At the r2SCAN+rVV10 with HSE06 band edges level, Sr2Ge (100) [Pnma] on top of MoTe2 (0001) [P63/mmc] shows a VBO (Sr2Ge − MoTe2) of 0.868 eV and a CBO (Sr2Ge − MoTe2) of 0.443 eV.